DFT results

tetragonal Ga<sub>2</sub>In<sub>2</sub>P<sub>3</sub>As (space group P-4m2)
functional: PBEsol
calculated minimum direct band gap: 0.633 eV

orthorhombic Zn<sub>2</sub>MgSe<sub>3</sub> (space group Pmn2<sub>1</sub>)
functional: HSE06
calculated minimum direct band gap: 2.711 eV

tetragonal PbHgSe<sub>2</sub> (space group P-4m2), +1% isotropic strain within the (110) plane
functional: HSE06
calculated minimum direct band gap: 1.302 eV
E<sub>strain</sub>: 0.475 meV/atom
average in-plane normal stress (+ tensile, − compressive): 0.222 GPa

ZrSiO4 (space group I41/amd), -1% biaxial strain in the (110) plane
functional: r2SCAN-L
calculated minimum direct band gap: 4.990 eV